{"formula": "ReW₂Mo", "sg": "Ama2", "xc": "rSCAN", "remark": "doubtful: it includes the strain energy of another functional's geometry", "E_mix (ref. W₃Re and Mo₃Re, both Pm3̄n) [meV atom⁻¹]": -5.025}